Calculated properties

Q: What does HSE06 on r²SCAN geometries give for heavily P-doped 4H-SiC (P6_3mc) with 2.08% substitution on the Si sublattice (1.0×10²¹ cm⁻³) (periodic array of neutral dopants, site beside 4 C (quasi-cubic), at the undoped r2SCAN lattice, site symmetry 3m, no spin-orbit coupling) (remark: not checked against measurements)?
A: The calculated E<sub>g</sub> (undoped host) is 3.136 eV.